Computed values

With r²SCAN with HSE06's shift, we obtain for a-Ba-Zr-Hf-O (cation ratio Ba:Zr:Hf = 36:34:30) (remark: a learned potential made the glass) a theoretical Tauc gap of 5.23 eV and a refractive index at 633 nm of 1.981. With r²SCAN with HSE06's shift, we obtain for a-La-Si-Al-O (cation ratio La:Si:Al = 59:30:11) (remark: a learned potential made the glass) a theoretical Tauc gap of 5.78 eV and a refractive index at 633 nm of 1.867.